Computed values

Formula; Symmetry; Functional; Shear modulus [GPa]; Young's modulus [GPa]
cubic BaMoO4; Ia-3d; r2SCAN+U+rVV10; 16; 42
orthorhombic Cu24Al7Sb; Imm2; r²SCAN; 56; 148
tetragonal Co4Ni16OsPt19; I-4; r²SCAN; 101; 264
W2AlB2; P4/mbm; r²SCAN; 174; 439